Computed values

Q: What does r²SCAN give for Au1 N1 Ni4 (C2/c, No. 15)?
A: The field gradient Vzz (Au) is 5.43 ×10²¹ V/m², the field gradient's asymmetry (Au) is 0.10, the quadrupole coupling size (Au) is 71.8 MHz and the highest NQR line (Au) is 36.0 MHz.

Task: estimate the r²SCAN result for Au1 Ta1 Zn2 (P4mm, No. 99).
Answer: field gradient Vzz (Au) -6.08 ×10²¹ V/m² and field gradient's asymmetry (Au) 0.00

Q: What does r²SCAN give for Ir1 Li1 Pt2 (Cmmm, No. 65)?
A: The field gradient Vzz (Ir) is 5.43 ×10²¹ V/m² and the field gradient's asymmetry (Ir) is 0.44.

Task: estimate the r2SCAN+rVV10 result for RbHg2TcBr8 (P-1).
Answer: field gradient Vzz (Hg) -19.3 ×10²¹ V/m² and field gradient's asymmetry (Hg) 0.82

Q: What does r2SCAN+rVV10 give for Au1 Ba1 Li1 Se2 (Cmme, No. 67)?
A: The field gradient Vzz (Au) is -42.4 ×10²¹ V/m², the field gradient's asymmetry (Au) is 0.75, the quadrupole coupling size (Au) is 561 MHz and the highest NQR line (Au) is 306 MHz.

Task: estimate the r²SCAN result for Au2 In3 Mg3 Rh1 (P6̄2m, No. 189).
Answer: field gradient Vzz (Au) 19.5 ×10²¹ V/m², field gradient's asymmetry (Au) 0.00, quadrupole coupling size (Au) 258 MHz and highest NQR line (Au) 129 MHz

Task: estimate the r2SCAN+rVV10 result for AuIn6Bi2 (P2/m).
Answer: field gradient Vzz (Au) -1.65 ×10²¹ V/m², field gradient's asymmetry (Au) 0.81, quadrupole coupling size (Au) 21.8 MHz and highest NQR line (Au) 12.0 MHz

Task: estimate the r²SCAN result for Au1 Mo1 Pt2 (P4/mmm, No. 123).
Answer: field gradient Vzz (Au) 9.93 ×10²¹ V/m², field gradient's asymmetry (Au) 0.00, quadrupole coupling size (Au) 131 MHz and highest NQR line (Au) 65.7 MHz

Q: What does r2SCAN+rVV10 give for IrV2S6 (P-1)?
A: The field gradient Vzz (Ir) is 10.5 ×10²¹ V/m², the field gradient's asymmetry (Ir) is 0.38, the quadrupole coupling size (Ir) is 208 MHz and the highest NQR line (Ir) is 106 MHz.

Task: estimate the r²SCAN result for Ba2AuIn2 (C2/m).
Answer: field gradient Vzz (Au) 19.6 ×10²¹ V/m², field gradient's asymmetry (Au) 0.93, quadrupole coupling size (Au) 260 MHz and highest NQR line (Au) 147 MHz

Q: What does r²SCAN give for Bi2 Li1 Pt1 (P3̄m1, No. 164)?
A: The field gradient Vzz (Pt) is 5.72 ×10²¹ V/m² and the field gradient's asymmetry (Pt) is 0.00.

Task: estimate the r²SCAN result for Fe3 Ni4 Pt1 (Pmma, No. 51).
Answer: field gradient Vzz (Pt) -3.82 ×10²¹ V/m² and field gradient's asymmetry (Pt) 0.21

Q: What does r²SCAN give for Rh3AuAl4 (P4/mmm)?
A: The field gradient Vzz (Au) is 7.29 ×10²¹ V/m², the field gradient's asymmetry (Au) is 0.00, the quadrupole coupling size (Au) is 96.4 MHz and the highest NQR line (Au) is 48.2 MHz.

Q: What does r²SCAN give for Au4 Ga4 La1 (P4₂/nmc, No. 137)?
A: The field gradient Vzz (Au) is -8.75 ×10²¹ V/m² and the field gradient's asymmetry (Au) is 0.62.

Task: estimate the r²SCAN result for BaTiIrO6 (P312).
Answer: field gradient Vzz (Ir) 1.81 ×10²¹ V/m², field gradient's asymmetry (Ir) 0.35, quadrupole coupling size (Ir) 35.6 MHz and highest NQR line (Ir) 18.2 MHz

Q: What does r²SCAN give for Fe4 Ni5 Pt1 (C2/m, No. 12)?
A: The field gradient Vzz (Pt) is 3.78 ×10²¹ V/m² and the field gradient's asymmetry (Pt) is 0.22.

Q: What does r²SCAN give for Ca2PtZn3Ge4 (P-4m2)?
A: The field gradient Vzz (Pt) is -5.25 ×10²¹ V/m² and the field gradient's asymmetry (Pt) is 0.00.

Task: estimate the r²SCAN result for Pd3 Pt4 Rh1 (I4/mmm, No. 139).
Answer: field gradient Vzz (Pt) -0.64 ×10²¹ V/m² and field gradient's asymmetry (Pt) 0.75

Q: What does r²SCAN give for Cd1 Gd4 Pt1 (F4̄3m, No. 216)?
A: The field gradient Vzz (Pt) is 36.4 ×10²¹ V/m² and the field gradient's asymmetry (Pt) is 0.24.

Task: estimate the r²SCAN result for Mg3Rh2AuIn3 (P-62m).
Answer: field gradient Vzz (Au) 20.6 ×10²¹ V/m², field gradient's asymmetry (Au) 0.00, quadrupole coupling size (Au) 272 MHz and highest NQR line (Au) 136 MHz

Q: What does r²SCAN give for TaAu (P4/nmm)?
A: The field gradient Vzz (Au) is -4.71 ×10²¹ V/m² and the field gradient's asymmetry (Au) is 0.00.

Task: estimate the r²SCAN result for Co2 Hf2 Ir1 (P4/mbm, No. 127).
Answer: field gradient Vzz (Ir) 21.0 ×10²¹ V/m², field gradient's asymmetry (Ir) 0.00, quadrupole coupling size (Ir) 414 MHz and highest NQR line (Ir) 207 MHz

Task: estimate the r²SCAN result for Co6IrPt (P-6m2).
Answer: field gradient Vzz (Ir) -0.83 ×10²¹ V/m², field gradient's asymmetry (Ir) 0.00, quadrupole coupling size (Ir) 16.3 MHz, highest NQR line (Ir) 8.16 MHz, field gradient Vzz (Pt) 0.35 ×10²¹ V/m² and field gradient's asymmetry (Pt) 0.00

Q: What does r²SCAN give for Ga2 Pt1 Ru1 (P4/mmm, No. 123)?
A: The field gradient Vzz (Pt) is 16.9 ×10²¹ V/m² and the field gradient's asymmetry (Pt) is 0.00.

Q: What does r2SCAN+rVV10 give for Ba1 Hg1 S4 Sn1 (Pnn2, No. 34)?
A: The field gradient Vzz (Hg) is -51.9 ×10²¹ V/m², the field gradient's asymmetry (Hg) is 0.36, the quadrupole coupling size (Hg) is 486 MHz and the highest NQR line (Hg) is 248 MHz.

Q: What does r2SCAN+rVV10 give for Cl2 Cs2 F4 Ir1 (I4/mmm, No. 139)?
A: The field gradient Vzz (Ir) is -46.8 ×10²¹ V/m² and the field gradient's asymmetry (Ir) is 0.00.

Q: What does r²SCAN give for Ir1 Pt6 Zn1 (C2/m, No. 12)?
A: The field gradient Vzz (Ir) is 3.44 ×10²¹ V/m², the field gradient's asymmetry (Ir) is 0.96, the quadrupole coupling size (Ir) is 67.9 MHz and the highest NQR line (Ir) is 38.8 MHz.

Task: estimate the r²SCAN result for Ga4 Ir1 Rh2 Y1 (R3̄m, No. 166).
Answer: field gradient Vzz (Ir) -2.66 ×10²¹ V/m² and field gradient's asymmetry (Ir) 0.00

Task: estimate the r²SCAN result for B1 Ir2 Rh4 Zr2 (I4/mmm, No. 139).
Answer: field gradient Vzz (Ir) -11.7 ×10²¹ V/m², field gradient's asymmetry (Ir) 0.00, quadrupole coupling size (Ir) 231 MHz, highest NQR line (Ir) 116 MHz and field gradient Vzz (B) -0.38 ×10²¹ V/m²

Task: estimate the r²SCAN result for Cu1 Ga2 Y8 (C2/m, No. 12).
Answer: field gradient Vzz (Cu) 0.69 ×10²¹ V/m², field gradient's asymmetry (Cu) 0.57, quadrupole coupling size (Cu) 3.68 MHz, highest NQR line (Cu) 1.94 MHz, field gradient Vzz (Ga) 3.00 ×10²¹ V/m² and field gradient's asymmetry (Ga) 0.51

Q: What does r²SCAN give for La3 Os1 (Pnma, No. 62)?
A: The field gradient Vzz (Os) is 28.2 ×10²¹ V/m², the field gradient's asymmetry (Os) is 0.23, the quadrupole coupling size (Os) is 586 MHz and the highest NQR line (Os) is 296 MHz.

Q: What does r²SCAN give for Au2 C1 Hf4 N1 (P3̄m1, No. 164)?
A: The field gradient Vzz (Au) is -49.6 ×10²¹ V/m², the field gradient's asymmetry (Au) is 0.00, the quadrupole coupling size (Au) is 657 MHz and the highest NQR line (Au) is 328 MHz.